Simulation summary

Crystal	Space group	Method	Density [g/cm³]	Energy above competing phases [meV/atom]	Cohesive energy [eV/atom]	States at Fermi level [per eV per atom]
Sn2In5Ca	#139	DFT (PBE)	6.43	32	2.63	0.57